First-principles data

According to PBEsol+DMFT at 600 K with a fixed double counting, paramagnetic, CoAsP (space group P2_1/c) has a DMFT gap in the paramagnetic phase of 0.4 eV, a DMFT local moment μ_loc (instantaneous) of 1.342 μ_B and a long-time local moment from DMFT of 0.00 μ_B. At the r²SCAN+rVV10 level, Al2Ni3Ca (space group P6/mmm) shows a volume per atom of 14.7 Å³/atom. At the r2SCAN level, Zr4HfN5 (space group I4/m) shows a shear modulus G of 158 GPa and a modulus of elasticity of 396 GPa. At the a test of r²SCAN+U's magnetic order (no splitting calculated) level, V12La11O36 (space group P1) (remark: not an altermagnet) shows an average altermagnetic splitting ⟨ΔE⟩ from HSE06 of 0.000 eV. According to HSE06, tetragonal magnesium difluoride has a computed bandgap of 9.47 eV. When it is measured, the band gap is 12.0 eV. At the r2SCAN level, Ta4Nb4Ru (space group I4/mmm) shows a shear modulus G of 52 GPa and a modulus of elasticity of 143 GPa. At the diffusion Monte Carlo on cohesion (with LDA's fixed nodes) level, K2S2O7 (space group C2/c) shows a cohesive energy E_coh from diffusion quantum Monte Carlo of 4.22 eV per atom. At the r²SCAN+rVV10 level, Ba2MgP2 (space group Cmc21) shows a volume per atom of 30.2 Å³/atom. According to r²SCAN+rVV10, In2SrI8(100) (space group C2/m) has a surface energy per unit area of 0.13 J/m². According to r2SCAN, the (021) surface of Mn5Fe (space group Cmmm) has a surface energy per unit area of 2.02 J/m². At the r²SCAN+rVV10 level, Sb2TeSe2 (space group R-3m) shows a computed smallest direct band-gap energy E_g,dir of 0.40 eV. According to AFQMC on cohesion (against r²SCAN), Al2SiTe (space group I-42d) has an AFQMC correction to the cohesive energy of 0.06 eV per atom. According to r2SCAN, PtTe5 (space group P2/m) has a shear modulus G of 23 GPa and a modulus of elasticity of 56 GPa. According to diffusion Monte Carlo on cohesion (with LDA's fixed nodes), Na2BSO4F3 (space group P-1) has a cohesive energy E_coh from diffusion quantum Monte Carlo of 4.70 eV per atom. At the r2SCAN level, Ga6Fe6Y(001) (space group Immm) shows a surface energy per unit area of 1.66 J/m². According to r2SCAN, hexagonal lithium zinc antimonide(0001) has a surface energy per unit area of 0.42 J/m². According to r2SCAN, RuCuO4(010) (space group Pnc2) has a workfunction of 6.27 eV. According to r2SCAN, FeMo3S4 (space group P-1) has a formation energy per atom of -0.71 eV per atom. According to r2SCAN, ZnMn2N(110) (space group Cmcm) has a workfunction of 4.23 eV. According to LAK, Zn2SrBa2P4 (space group C2/m) has a formation energy per atom of -0.99 eV per atom. At the r2SCAN level, RuCa2H6 (space group Fm-3m) shows a volume per atom of 10.3 Å³/atom. At the vdW-DF-cx level, AlGeTe (space group R-3m) shows a magnetization M of 0.00 μB/atom. According to r2SCAN, GaZnAgTe3 (space group C222_1) has a volume per atom of 29.9 Å³/atom. At the PBEsol+DMFT at 600 K with a fixed double counting, paramagnetic level, Cr3RbS5 (space group C2/m) shows a DMFT gap in the paramagnetic phase of 0.9 eV, a largest DMFT instantaneous on-site magnetic moment (z component) of 3.33 μ_B and a long-time local moment from DMFT of 3.11 μ_B.